When a neutral Hf-on-Te antisite (site 4 of 4) in trigonal Hf<sub>3</sub>Se<sub>4</sub>Te<sub>4</sub>Ti in P3m1, no. 156 (36-atom supercell, elemental reference states) is calculated with PET-OMat-S (machine-learned potential) (remark: doubtful: it includes the strain energy of another functional's geometry), the defect formation enthalpy ΔH<sub>f</sub> is 2.94 eV.
When a neutral Pt vacancy in Co2PtNi3 in C2/m (36-atom cell, from the pure elements) is calculated with MACE-MPA-0 (machine-learned potential), the defect formation enthalpy ΔH<sub>f</sub> is 2.04 eV.
We ran DFT-LDA on a neutral Ga-on-Al antisite (site 1 of 2) in tetragonal Al<sub>3</sub>Ga<sub>2</sub>InP<sub>6</sub> in P-4m2, no. 115 (24-atom supercell, elemental reference states) (remark: doubtful: it includes the strain energy of another functional's geometry) and found that its defect formation enthalpy ΔH<sub>f</sub> is 0.43 eV.
When a neutral Mo monovacancy (site 2 of 2) in trigonal Mo<sub>2</sub>S<sub>8</sub>SnW in P3m1, no. 156 (36-atom supercell, elemental reference states) is calculated with rVV10, the defect formation enthalpy ΔH<sub>f</sub> is 5.14 eV.
When a neutral Ir monovacancy in orthorhombic In<sub>3</sub>Ir in Cmcm, no. 63 (In-rich environment, 24 atoms per supercell) is calculated with r2SCAN+SOC, the defect formation enthalpy ΔH<sub>f</sub> is 0.13 eV.
When a neutral Ga-on-In antisite (site 2 of 2) in In2GaAs3 in P21 (24-atom cell, from the pure elements) is calculated with DFT-LDA (remark: doubtful: it includes the strain energy of another functional's geometry), the defect formation enthalpy ΔH<sub>f</sub> is -0.06 eV.
We ran mBEEF on a neutral Pt monovacancy (next to 4 Mg and 8 Pt) in tetragonal AlMgPt<sub>6</sub> in P4/mmm, no. 123 (32-atom supercell, elemental reference states) (remark: doubtful: it includes the strain energy of another functional's geometry) and found that its defect formation enthalpy ΔH<sub>f</sub> is 2.33 eV.
We ran r2SCAN meta-GGA on a neutral Se interstitial in HfTiSe4 in Imma (24-atom cell, from the pure elements) (remark: doubtful) and found that its defect formation enthalpy ΔH<sub>f</sub> is 3.29 eV.
We ran WC on a neutral Na-on-Ba antisite in cubic B<sub>3</sub>Ba<sub>4</sub>N<sub>6</sub>Na in Im-3m, no. 229 (28-atom supercell, elemental reference states) (remark: doubtful: it includes the strain energy of another functional's geometry) and found that its defect formation enthalpy ΔH<sub>f</sub> is 3.34 eV.
When a neutral Pt-on-Ge antisite (7-fold site) in trigonal Ge<sub>4</sub>Ni<sub>5</sub>PdPt in P3m1, no. 156 (33-atom supercell, elemental reference states) is calculated with DFT (PBEsol), the defect formation enthalpy ΔH<sub>f</sub> is 1.46 eV.
When a neutral native B interstitial in rhombohedral B<sub>2</sub>W in R-3m, no. 166 (B-rich environment, 36 atoms per supercell) is calculated with r2SCAN meta-GGA, the defect formation enthalpy ΔH<sub>f</sub> is 1.72 eV.
When a neutral Se-on-Sn antisite in trigonal PtSe<sub>6</sub>Sn<sub>2</sub> in P-31m, no. 162 (27-atom supercell, elemental reference states) is calculated with SevenNet-l3i5 (machine-learned potential) (remark: doubtful: it includes the strain energy of another functional's geometry), the defect formation enthalpy ΔH<sub>f</sub> is 1.42 eV.
When a neutral Ge-on-Mg antisite in cubic GeMg<sub>2</sub> (Ge-rich environment, 24 atoms per supercell) is calculated with rSCAN, the defect formation enthalpy ΔH<sub>f</sub> is 1.13 eV.
We ran HSE06 hybrid DFT on a neutral Sn-on-Ag antisite (10-fold site) in rhombohedral Ag<sub>12</sub>In<sub>6</sub>Sn in R-3, no. 148 (38-atom supercell, elemental reference states) (remark: doubtful: it includes the strain energy of another functional's geometry) and found that its defect formation enthalpy ΔH<sub>f</sub> is 0.18 eV.
We ran PET-OMat-S (machine-learned potential) on a neutral Al monovacancy (site 2 of 2) in monoclinic Al<sub>4</sub>C<sub>3</sub>NTi<sub>8</sub> in P2/m, no. 10 (32-atom supercell, elemental reference states) and found that its defect formation enthalpy ΔH<sub>f</sub> is 2.56 eV.
We ran SOGGA11 on a neutral Sr monovacancy (4-fold site) in orthorhombic Cu<sub>3</sub>Sr<sub>5</sub> in Fmmm, no. 69 (Cu-rich environment, 32 atoms per supercell) (remark: doubtful: it includes the strain energy of another functional's geometry) and found that its defect formation enthalpy ΔH<sub>f</sub> is -0.29 eV.